- ordered MoSe0.5Te1.5 (Cm, No. 8), freestanding sheet, 1-layer slab: rVV10 (remark: doubtful) electron affinity χ 4.14 eV
- CaO6Sr5 (C2/m, No. 12), (0 1 0) surface plane, 16.1-Å-thick slab: HSE12 electron affinity χ 0.93 eV
- CaMgP4Si2 (I-4, No. 82), (1 0 0) surface plane, 9.5-Å-thick slab: optB88-vdW electron affinity χ 4.89 eV
- AlBaHSn (P3m1, No. 156), (11-20) surface plane, 4.6-Å-thick slab: r²SCAN electron affinity χ 3.13 eV
- Ca2CoTeO6 (P21/c), (010) surface, 5.6 Å film: rMS-RPBEl electron affinity χ 4.38 eV
- ZrS2Br2, sheet: r2SCAN-L electron affinity χ 4.52 eV
- Pb5SSe3Te (Cm), (010) surface, 4.3 Å film: LDA electron affinity χ 3.64 eV
- GaI5Na4 (C2/m, No. 12), (1 1 0) surface plane, 8.6-Å-thick slab: HISS electron affinity χ 2.07 eV
- C2MnO6 (R-3, No. 148), freestanding sheet, 2-layer stack: r2SCAN+rVV10 electron affinity χ 5.73 eV
- Bi2NaO6Ru (P21/c, No. 14), (0 0 1) surface plane, 12.0-Å-thick slab: r²SCAN (remark: not the ground state) electron affinity χ 4.03 eV
- In2GeTe (I-42d), (110) surface, 6.8 Å film: PBEsol electron affinity χ 4.34 eV
- barium oxide (BaO) (P63/mmc, No. 194), (10-10) surface plane, 15.6-Å-thick slab: HSE06 electron affinity χ 0.85 eV; vs observed: BaO (Fm-3m): electron affinity 1 eV (single crystal, approximate value, optical)
- MoSTe, substitutional antimony on the molybdenum site (8-fold site) in a sheet, sublattice concentration 1/12: r²SCAN electron affinity χ 4.95 eV
- Mg2BN2Br (C2/c), (001) surface, 12.2 Å film: HSE06 electron affinity χ 2.40 eV
- scandium(III) selenide (Sc2Se3) (R-3m, No. 166), freestanding sheet, 1-layer slab: HSE06+D3 electron affinity χ 4.63 eV
- K2Pd3Te4 (Fmmm, No. 69), (0 0 1) surface plane, 13.5-Å-thick slab: HSEsol electron affinity χ 2.94 eV